Simulation summary

[r²SCAN+rVV10] (2,4-dimethylpentadienyl)(ethylcyclopentadienyl)ruthenium adsorbed on α-cristobalite SiO2(101) with 2.4 OSiMe3 and 2.4 OH per nm², intact molecule, surface coverage 0.61 nm^-2 (remark: distant slab atoms move, so it may depend on the cell's size; one of several forms of this termination): minimum nonbonded H(ads)···O(surf) distance = 2.44 Å, largest Ru-C bond length change upon adsorption = -0.076 Å, maximum change in C–C bond length upon adsorption = 0.014 Å